Calculated properties

We ran DFT (PBE) on an In-for-Sn substitution in ordered Sn0.2Si0.8C [R3m] (1/4 substitution) (remark: doubtful) and found that its substitution energy is 0.66 eV.

We ran DFT (PBEsol) on a Ga-for-Al substitution in ordered Sc0.5In0.25Al0.25N [C2/m] (1/4 substitution) (remark: doubtful: it includes the strain energy of another functional's geometry) and found that its substitution energy is 1.96 eV.

When a P-for-Si substitution (site 4 of 4) in ordered Si0.5Ge0.5 [Pm] (1/16 substitution) is calculated with DFT (PBE), the substitution energy is 0.36 eV.

When a Sb-for-Se substitution in Cu3TaSe4 [P-43m] (1/16 substitution) is calculated with MACE-MPA-0 (machine-learned potential), the substitution energy is 1.75 eV.

When a La-for-Y substitution (site 1 of 2) in Y2Ni2SiTe [R3m] (1/8 substitution) is calculated with DFT-LDA, the substitution energy is 0.49 eV.

When a Br-for-S substitution (site 3 of 3) in Pb3S2Se [P-1] (1/12 substitution) is calculated with SevenNet-0 (machine-learned potential), the substitution energy is -0.67 eV.

When Ga substituting for Sn in SnMgO2 [P21/m] (1 in 8) is calculated with DFT (PBEsol), the substitution energy is 0.73 eV.

When a P-for-Sn substitution in SnGe4Si [P3m1] (1/4 substitution) is calculated with PET-OMAD-S (machine-learned potential), the substitution energy is 0.05 eV.

We ran PET-OMat-S (machine-learned potential) on an Au-for-Cu substitution in Cu2Al3 [P-3m1] (1/12 substitution) and found that its substitution energy is -0.24 eV.

When As substituting for Se in Sn2S3Se [Ima2] (1 in 4) is calculated with PET-OMat-S (machine-learned potential), the substitution energy is 1.43 eV.

We ran DFT-LDA on As substituting for Se in HgSe [R3m] (under -1.2% of biaxial strain in the (111) plane, 1 in 16) and found that its substitution energy is 0.96 eV.

We ran PET-OMat-S (machine-learned potential) on a Se-for-P substitution (next to 4 In) in In3Al3P2Sb4 [P3m1] (1/6 substitution) and found that its substitution energy is -0.40 eV.

We ran DFT (PBEsol) on Pt substituting for Na (site 2 of 2) in Na2Cd3S4 [P-43m] (1 in 8) and found that its substitution energy is 3.64 eV.

We ran AM05 on Ti substituting for V in VWN2 [Pmm2] (1 in 8) (remark: doubtful: it includes the strain energy of another functional's geometry) and found that its substitution energy is -1.33 eV.

When a Pb-for-Al substitution in FeSi-type PtAl (1/16 substitution) is calculated with r²SCAN+rVV10 (remark: doubtful: it includes the strain energy of another functional's geometry), the substitution energy is 3.17 eV.

When a Li-for-Mn substitution in Mn2Co4TlGa [R-3m] (1/8 substitution) is calculated with DFT (PBE), the substitution energy is 0.57 eV.